Relaxed structures from a DFT study of the reaction Mg-O + HF → Mg-F + H-O of one molecule with one Mg-O bond in amorphous MgAl2O4

They can include metastable forms, forms that only their symmetry keeps from distorting, and reference structures, such as a clean host or a free molecule. Many lattices were held, and may come from another functional. Learned potentials proposed many of the starting structures, and made any amorphous part.

A cell of the film after the reaction (30 Al, 1 F, 1 H, 15 Mg and 60 O atoms), relaxed in r2SCAN+rVV10:
107
Lattice="10.2582 -0.2571 -0.1185 -0.2601 10.8753 0.1505 -0.1192 0.1544 10.2753" pbc="T T T"
O 8.085 1.371 0.169
O 5.233 2.908 0.225
O 7.577 4.229 0.182
Al 7.137 -0.062 0.44
Al 5.819 4.554 0.431
Mg 0.456 7.157 0.505
O 0.8 1.245 0.604
O 2.518 6.896 0.709
Mg 0.818 3.202 1.083
O 2.538 4.217 1.128
Al 3.711 10.635 1.145
Al 8.033 2.784 1.168
O 5.499 8.15 1.213
Mg 9.6 10.102 1.185
O 5.612 0.297 1.285
O 3.075 1.236 1.251
Al 5.323 1.997 1.686
O 0.157 8.668 1.743
O 2.989 9.255 1.824
O 7.716 9.849 1.774
O 9.49 3.152 2.012
O 5.558 5.23 1.991
O 9.978 5.881 1.997
Mg 3.682 7.47 2.226
O 6.821 2.579 2.393
Al 1.722 1.05 2.491
Al 6.675 8.653 2.456
Al 3.084 3.578 2.644
O 7.704 7.23 2.725
Al 9.476 7.416 2.705
O 0.245 0.167 2.902
O 4.295 2.351 3.033
Al 9.59 4.558 3.033
O 1.62 2.744 3.096
Al 6.73 5.78 3.153
Mg 1.635 9.113 3.344
H 4.571 4.917 3.396
O 7.919 4.602 3.663
O 2.656 0.149 3.803
O 3.737 4.702 3.895
O 2.602 7.417 3.897
O 6.148 9.091 4.106
Al 9.531 0.266 4.16
O 7.94 1.101 4.171
Al 7.264 2.844 4.171
Al 3.934 1.213 4.349
O 5.599 6.476 4.277
O -0.121 8.073 4.388
O 0.275 4.928 4.609
O 5.417 0.579 4.963
O 5.812 3.361 5.011
Al 6.766 10.553 5.015
Mg 1.333 3.271 5.125
Mg 3.766 6.55 5.147
Mg 1.125 6.724 5.091
O 8.467 9.778 5.056
Al 6.263 7.739 5.301
O 0.276 1.479 5.397
O 3.16 2.311 5.545
Al 4.216 3.78 5.601
O 8.251 3.085 5.727
Al 9.341 8.401 5.841
F 2.617 4.837 5.921
Mg 9.184 4.829 6.031
O 7.768 7.209 5.99
Mg 1.875 0.335 6.371
Al 9.415 1.985 6.42
O 4.912 7.653 6.418
O 0.509 9.604 6.62
Al 5.267 0.406 6.775
O -0.187 6.798 6.788
O 2.411 7.403 6.758
O 6.451 10.206 6.801
Mg 6.614 3.45 6.863
O 3.487 10.336 6.911
O 0.339 3.543 6.971
O 4.834 4.497 7.126
Al 3.633 8.616 7.206
O 8.627 0.976 7.566
O 5.504 1.894 7.62
O 7.915 4.938 7.677
O 8.693 8.721 7.654
Al 8.176 6.937 7.857
Al 1.118 7.061 7.93
Mg 5.074 6.275 7.963
Al 7.699 10.193 8.145
O 1.116 0.621 8.289
Al 1.159 3.89 8.45
Al 0.041 9.831 8.379
Mg 4.378 3.116 8.646
O 1.726 5.55 8.778
O 6.64 7.174 8.812
O 4.128 8.203 8.878
O 2.449 2.831 8.984
O 1.009 8.442 9.067
Mg 9.581 1.273 9.267
Al 8.703 4.758 9.257
O 9.334 6.38 9.262
O 6.405 9.987 9.44
O 9.99 3.488 9.456
O 9.071 10.174 9.529
O 4.492 5.42 9.642
Al 2.124 1.179 9.694
Al 5.7 8.362 9.714
O 3.049 10.707 9.765
Mg 2.641 8.797 10.086
Al 2.841 5.583 10.212

A cell of the film with the gas or its products, at a minimum along the reaction's path (30 Al, 1 F, 1 H, 15 Mg and 60 O atoms), relaxed in r2SCAN+rVV10:
107
Lattice="10.5598 -0.0863 -0.0807 -0.0863 10.4013 -0.0627 -0.0807 -0.0627 10.5396" pbc="T T T"
Al 0.294 9.281 0.02
O 5.958 5.799 0.072
O 10.486 3.38 0.429
O 1.921 8.802 0.58
Mg 2.759 0.218 0.761
O 7.528 3.206 0.927
Al 8.966 4.199 0.892
O 0.698 6.185 0.94
O 2.692 2.369 1.16
Al 1.959 7.299 1.398
O 5.723 8.732 1.409
O 10.022 9.546 1.462
Al 9.477 0.774 1.557
Al 1.085 2.959 1.686
Mg 5.422 6.791 1.671
O 3.442 6.424 1.784
O 5.556 1.488 2.216
Al 7.041 2.364 2.376
Al 5.334 10.154 2.362
O 0.245 1.692 2.506
O 9.326 4.871 2.462
O 3.517 10.3 2.498
O 8.117 0.936 2.683
O 1.623 4.336 2.674
Al 0.311 5.707 2.658
Mg 3.872 2.134 2.946
Al 3.259 5.062 2.867
O 4.601 4.001 3.012
O 1.059 7.408 3.032
Mg 10.299 8.941 3.318
O 6.057 6.352 3.463
O 7.269 3.538 3.673
O 8.386 8.515 3.804
O 6.07 9.832 3.891
Al 5.944 4.619 4.015
Al 2.993 9.638 4.063
Al 7.853 10.247 4.082
Mg 8.96 4.393 4.355
Al 7.16 7.416 4.426
O 1.298 9.904 4.368
Mg 0.531 1.389 4.451
O 3.295 7.991 4.511
O 2.493 2.442 4.555
O 2.929 5.47 4.553
O 0.39 5.559 4.565
Al 1.843 6.91 4.58
O 9.558 0.226 4.911
Al 1.58 4.106 5.034
O 8.131 6.122 5.204
O 4.012 0.216 5.279
O -0.005 3.164 5.265
F 5.723 2.381 5.411
Mg 4.574 6.817 5.484
O 5.659 5.048 5.735
O 6.077 8.063 5.718
Al 5.609 9.834 5.724
O 7.317 0.306 5.873
Al 3.085 1.562 6.004
O 1.138 7.411 6.086
Mg 9.748 6.837 6.153
Mg 0.99 9.406 6.331
O 8.241 3.85 6.382
H 4.97 2.304 6.548
Mg 7.242 2.172 6.56
Al 8.936 -0.051 6.652
O 2.24 4.106 6.688
Al 7.272 5.36 6.704
Al 9.799 3.106 6.784
O 9.66 8.745 6.766
O 1.738 0.856 6.899
Mg 4.199 4.478 7.082
O 4.218 2.308 7.242
O 3.753 6.488 7.296
O 9.391 1.524 7.401
Al 2.126 7.123 7.527
O 5.052 10.135 7.468
O 8.363 6.521 7.742
O 2.278 8.854 7.849
O 10.45 3.812 8.203
O 6.264 5.086 8.243
O 8.063 9.878 8.173
Al 1.627 4.318 8.333
Al 8.655 8.241 8.363
Al 3.873 9.229 8.401
O 6.783 2.01 8.456
O 1.205 6.068 8.498
Al 1.951 0.824 8.633
Al 5.146 1.199 8.831
O 1.885 2.546 9.076
Mg 4.467 6.139 9.238
Al 7.666 0.722 9.326
O 3.203 4.62 9.33
O 3.505 0.343 9.385
Mg 10.294 2.128 9.383
Al 7.243 6.116 9.438
O 10.009 8.002 9.452
O 4.542 8.084 9.496
Mg 10.29 6.049 9.644
O 7.315 7.866 9.615
O 0.828 0.349 9.878
Mg 6.339 3.681 9.905
O 6.154 0.097 10.012
O 4.809 2.535 9.97
O 8.569 5.226 10.127
Al 3.215 3.062 10.153
Al 5.979 8.78 10.243
O 8.922 1.084 10.449

A cell of the film after the reaction (30 Al, 1 F, 1 H, 15 Mg and 60 O atoms), relaxed in r2SCAN+rVV10:
107
Lattice="10.5598 -0.0863 -0.0807 -0.0863 10.4013 -0.0627 -0.0807 -0.0627 10.5396" pbc="T T T"
Al 0.302 9.288 0.003
O 5.948 5.794 0.072
O 10.492 3.336 0.443
O 1.916 8.776 0.568
Mg 2.78 0.188 0.756
Al 8.979 4.175 0.899
O 0.638 6.183 0.936
O 7.521 3.206 0.976
O 2.68 2.327 1.2
Al 1.933 7.271 1.382
O 5.734 8.731 1.388
O 10.038 9.55 1.448
Al 9.483 0.775 1.553
Al 1.079 2.932 1.723
Mg 5.411 6.8 1.662
O 3.431 6.434 1.79
O 5.559 1.457 2.267
Al 7.042 2.334 2.405
Al 5.345 10.118 2.386
O 9.324 4.807 2.497
O 3.53 10.242 2.488
O 0.227 1.686 2.556
O 1.633 4.346 2.628
O 8.128 0.921 2.683
Al 0.304 5.675 2.666
O 4.63 4.037 2.943
Al 3.253 5.062 2.862
Mg 3.898 2.154 2.981
O 1.057 7.369 3.034
Mg 10.341 8.911 3.278
O 6.11 6.368 3.446
O 7.221 3.444 3.786
O 8.46 8.518 3.852
O 6.139 9.745 3.882
Al 5.955 4.643 3.971
Al 2.984 9.583 4.042
Al 7.895 10.262 4.091
O 1.294 9.879 4.342
Mg 8.977 4.329 4.402
Al 7.208 7.421 4.431
Mg 0.585 1.385 4.515
O 3.3 7.936 4.485
O 2.503 2.446 4.564
O 2.95 5.423 4.569
O 0.423 5.519 4.578
Al 1.846 6.865 4.585
O 9.555 0.284 4.969
Al 1.587 4.071 5.109
O 4.063 0.1 5.236
O 8.163 6.095 5.213
F 5.11 2.389 5.311
O -0.014 3.154 5.354
Mg 4.599 6.839 5.485
O 5.701 5.032 5.707
O 6.13 8.048 5.749
Al 5.64 9.811 5.72
O 7.266 0.454 5.837
Al 3.365 1.585 5.932
O 1.143 7.439 6.07
Mg 9.761 6.871 6.16
Mg 0.989 9.451 6.309
Mg 6.794 2.321 6.389
O 8.168 3.771 6.422
Al 8.907 0.015 6.672
O 2.274 4.137 6.748
Al 7.302 5.358 6.718
O 1.921 0.865 6.832
O 9.647 8.783 6.773
Al 9.731 3.039 6.858
Mg 4.234 4.506 6.966
O 3.746 6.488 7.29
O 5.051 10.173 7.448
O 9.554 1.441 7.547
O 4.12 2.358 7.46
Al 2.12 7.149 7.519
O 8.384 6.515 7.75
O 2.278 8.878 7.862
H 3.305 2.574 7.979
O 7.963 9.87 8.116
O 10.446 3.805 8.236
O 6.249 5.111 8.231
Al 8.641 8.263 8.342
O 6.759 2.041 8.404
Al 1.606 4.361 8.377
Al 3.895 9.243 8.387
O 1.17 6.106 8.476
Al 1.981 0.767 8.583
Al 5.15 1.226 8.87
O 1.976 2.523 9.043
Mg 4.442 6.128 9.247
Al 7.678 0.76 9.265
O 3.53 0.33 9.403
Mg 10.335 2.079 9.396
Al 7.23 6.123 9.446
O 9.993 8.028 9.437
O 3.1 4.669 9.491
O 4.575 8.087 9.462
Mg 10.246 6.069 9.624
O 7.326 7.868 9.615
O 0.864 0.35 9.869
Mg 6.342 3.698 9.939
O 6.178 0.128 10.005
O 4.805 2.564 10.028
O 8.543 5.203 10.139
Al 3.206 3.083 10.248
Al 5.998 8.806 10.226
O 8.917 1.066 10.438
